Simulation summary

shorted AlN thin-film capacitor (wurtzite structure, (0001) orientation) with WN(0001) electrodes terminated by nitrogen, 8 cation planes thick, NiAs-type WN strained to fit the film, abrupt single-domain model / r2SCAN+rVV10 (remark: not checked against measurements; an electrode reconstructed) / out-of-plane zero-field polarization of the structure at the film center, relative to the layered hexagonal phase 135.2 μC/cm² / mid-film strain along the film normal, referenced to bulk with identical in-plane lattice constants 0.0 %
tetragonal-phase (P4mm) KNbO₃(001) with SrO-terminated SrIrO₃(001) top and bottom contacts shorted together, 17 cation planes thick, ending in NbO2, cubic perovskite SrIrO3 strained to fit the film, abrupt single-domain model / r2SCAN+rVV10 (remark: not checked against measurements; carriers spilled into the film in r2SCAN+rVV10, so barriers and fields reflect a pinned band edge, not the interface) / thickness-direction zero-field polarization of the structure midway through the film 27.4 μC/cm²
WZ Al₀.₈₆Sc₀.₁₄N(0001) between (0001)-oriented ruthenium plates with no voltage across them, 8 cation planes thick, ordered alloy with zigzag chains of the rarer cation, hcp Ru strained to fit the film, abrupt single-domain model / r2SCAN+rVV10 (remark: not checked against measurements) / out-of-plane zero-field polarization of the structure at the film center, relative to the layered hexagonal phase 124.5 μC/cm² / dielectric displacement at the film centre 125.3 μC/cm² / mid-film strain along the film normal, referenced to bulk with identical in-plane lattice constants 0.1 % / mean out-of-plane polar cation–anion off-centring in the bulk material 0.56 Å
a shorted capacitor of tetragonal (P4mm) KNbO3 (001) between V(001) electrodes, 17 cation planes thick, ending in NbO2, bcc V strained to fit the film, abrupt single-domain model / r2SCAN+rVV10 (remark: not checked against measurements; the electrode is strained by up to 5.8%; carriers spilled into the film in r2SCAN+rVV10, so barriers and fields reflect a pinned band edge, not the interface) / thickness-direction zero-field polarization of the structure midway through the film 28.6 μC/cm²
a shorted capacitor of polar (Pca21) HfO2 (001) between V-ended VN(111) electrodes, 8 cation planes thick, rock-salt VN strained to fit the film, abrupt single-domain model, polarization counted from cubic fluorite / r2SCAN+rVV10 (remark: not checked against measurements) / zero-field P_z of the mid-film structure (cubic fluorite reference) 58.6 μC/cm² / dielectric displacement at the film centre 59.5 μC/cm² / mid-film strain along the film normal, referenced to bulk with identical in-plane lattice constants -0.3 % / mean out-of-plane polar cation–anion off-centring in the bulk material 0.29 Å
a shorted capacitor of polar (Pca21) HfO2 (001) between W(110) electrodes, 4 cation planes thick, bcc W strained to fit the film, abrupt single-domain model, polarization counted from cubic fluorite / r2SCAN+rVV10 (remark: not checked against measurements; rough, as the film has no bulk-like middle) / zero-field P_z of the mid-film structure (cubic fluorite reference) 61.3 μC/cm² / mid-film strain along the film normal, referenced to bulk with identical in-plane lattice constants -1.1 %
WZ GaN(0001) between (0001)-oriented cobalt plates with no voltage across them, 8 cation planes thick, hcp Co strained to fit the film, abrupt single-domain model / r2SCAN+rVV10 (remark: not checked against measurements; an electrode reconstructed) / out-of-plane zero-field polarization of the structure at the film center, relative to the layered hexagonal phase 135.2 μC/cm² / dielectric displacement at the film centre 136.8 μC/cm² / mid-film strain along the film normal, referenced to bulk with identical in-plane lattice constants 0.0 %
tetragonal-phase (P4mm) PbTiO₃(001) with RuO₂-terminated SrRuO₃(001) top and bottom contacts shorted together, 21 cation planes thick, ending in PbO, cubic perovskite SrRuO3 strained to fit the film, abrupt single-domain model / r2SCAN+rVV10 (remark: not checked against measurements; carriers spilled into the film in r2SCAN+rVV10, so barriers and fields reflect a pinned band edge, not the interface) / thickness-direction zero-field polarization of the structure midway through the film 75.3 μC/cm² / dielectric displacement at the film centre 73.2 μC/cm²